With DFT-HSE06, we obtain for Na4BaSb2 (space group No. 166) a calculated bandgap of 1.42 eV.
Calculations on SiTe2 (silicon ditelluride) (space group No. 72) with DFT-HSE06 yield a calculated bandgap of 0.77 eV.
With r2SCAN+rVV10, we obtain for ZnAl2Te4 (space group P-42m) a calculated bandgap of 1.91 eV.
Calculations on LiAg3HfS4 (space group P-43m) with DFT-HSE06 yield a calculated bandgap of 2.47 eV.